monoclinic ZrO2 [P2_1/c, monoclinic], Ta on the Zr site neighboring Cl on the O site (Ta_Zr–Cl_O), charge +1, spin 1/2, on the O site with 3 Zr at a mean 2.09 Å, about C1 symmetry, nucleus: Zr with 7 O at 2.04 to 2.25 Å, 3.34 Å from the atom with the most spin
functional: r2SCAN on HSE06 geometries
remark: hardly checked against measurements for such a metal; the isotropic part lacks core polarization; in a test radical the isotropic part was over 25% off the all-electron value
⁹¹Zr dipolar hyperfine term T (A∥ = a_iso + 2T): 0.54 MHz